Q: What does r²SCAN give for B2 Rh5 Sc1 U2 (space group P4/mbm)?
A: The E_form is -0.66 eV per atom.

Q: What does r²SCAN give for La3 Nb1 Sn5 (space group P6_3/mcm)?
A: The E_form is -0.67 eV per atom.

Task: estimate the r²SCAN result for Cs2 Hf1 Se1 Te2 (space group C222_1).
Answer: E_form -1.38 eV per atom

Task: estimate the r2SCANh result for Cu1 S7 Sn1 Y3 (space group P6_3).
Answer: E_form -1.70 eV per atom